Simulation summary

Crystal & Space group & System & Method & Remark & Surface-state fraction G$_{SS}$/G of the ballistic conductance (states over 75% localised within 5 Å of the surface) [%] \\
\hline
NbAs (niobium arsenide) & I4$_{1}$md & free-standing 2.95 nm thick (001) film, 20 atomic layers, unlike faces with the top one Nb-terminated, 300 K, current along the more conductive in-plane <100> axis, by projection on atomic spheres & r2SCAN & magnetic here, unlike the bulk, perhaps spuriously & 41 \\